Task: estimate the r2SCAN result for K2PdC2 in P-3m1.
Answer: density ρ 2.91 g/cm^3, decomposition energy (negative if stable) -44 meV/atom and energy of cohesion 4.27 eV/atom

Task: estimate the r2SCAN result for CaRu2O6 in Pmn21.
Answer: density ρ 5.32 g/cm^3, decomposition energy (negative if stable) 118 meV/atom and energy of cohesion 5.06 eV/atom

Q: What does r2SCAN give for Ni2ZnSi in Fm-3m?
A: The density ρ is 7.87 g/cm^3, the decomposition energy (negative if stable) is 59 meV/atom, the energy of cohesion is 4.23 eV/atom and the electronic density of states at the Fermi level N(EF) is 0.40 per eV per atom.

Task: estimate the r2SCAN result for GdTaPt6 in Fm-3m.
Answer: density ρ 19.08 g/cm^3, decomposition energy (negative if stable) 38 meV/atom, energy of cohesion 6.60 eV/atom and electronic density of states at the Fermi level N(EF) 0.24 per eV per atom

Task: estimate the r²SCAN+rVV10 result for Cs3Fe3O4F4 in P-4.
Answer: density ρ 3.99 g/cm^3, decomposition energy (negative if stable) 115 meV/atom and energy of cohesion 4.54 eV/atom

Q: What does r2SCAN give for Ti3Ga2 in P4/mbm?
A: The density ρ is 5.71 g/cm^3, the decomposition energy (negative if stable) is 40 meV/atom, the energy of cohesion is 4.42 eV/atom and the electronic density of states at the Fermi level N(EF) is 0.62 per eV per atom.

Task: estimate the r²SCAN+U+rVV10 result for VO in Cmc21.
Answer: density ρ 5.58 g/cm^3 and decomposition energy (negative if stable) 28 meV/atom
As measured, VO (cubic, defect NaCl type, Fm-3m) has a density of 5.76 g/cm³.

Q: What does PBE give for BaRh4B4 in P42/n?
A: The density ρ is 8.19 g/cm^3, the energy of cohesion is 5.94 eV/atom and the electronic density of states at the Fermi level N(EF) is 0.55 per eV per atom.

Task: estimate the r2SCAN result for IrGe4 in P3121.
Answer: density ρ 9.16 g/cm^3, decomposition energy (negative if stable) 38 meV/atom, energy of cohesion 4.65 eV/atom and electronic density of states at the Fermi level N(EF) 0.23 per eV per atom

Q: What does r2SCAN give for Ti3CoB2 in Amm2?
A: The density ρ is 5.38 g/cm^3, the decomposition energy (negative if stable) is 60 meV/atom, the energy of cohesion is 5.87 eV/atom and the electronic density of states at the Fermi level N(EF) is 0.51 per eV per atom.

Q: What does PBE give for AlVO4 in F-43m?
A: The density ρ is 1.83 g/cm^3, the decomposition energy (negative if stable) is -64 meV/atom and the energy of cohesion is 6.20 eV/atom.

Q: What does PBE give for potassium bismuthate (KBiO3) in R-3?
A: The density ρ is 5.49 g/cm^3, the decomposition energy (negative if stable) is -59 meV/atom and the energy of cohesion is 3.72 eV/atom.